* CaIn2O4 [Pnma], at 300 K: r2SCAN meta-GGA frequency below which phonons contribute 50% of κ_L in 100 nm grains 90 1/cm, frequency below which phonons contribute 90% of κ_L in 100 nm grains 244 1/cm